First-principles data

hexagonal TaAu5 (10-10) surface (space group P-62m), 12.8 Å thick | r2SCAN+SOC | mean density of states in a window of roughly ±0.2 eV centred on E_F 0.575 states/eV per atom
triclinic ScSb5Se3Te6 (space group P1), neutral Sc-on-Sb antisite defect (site 2 of 5), 30-atom cell, chemical potentials of the pure elements | r2SCAN+D3(BJ) | defect formation energy -3.60 eV
trigonal In5GaAs6 (space group P3m1), neutral As vacancy (site 3 of 6), 36-atom cell, chemical potentials of the pure elements | HSE (remark: doubtful: it includes the strain energy of another functional's geometry) | defect formation energy 3.01 eV
ferroelectric lithium niobate (space group R3c) | sX-LDA | calculated largest gap near E_F 4.896 eV | calculated HOMO-LUMO gap 4.896 eV; vs expt.: band gap = 4.0 eV (approximate value)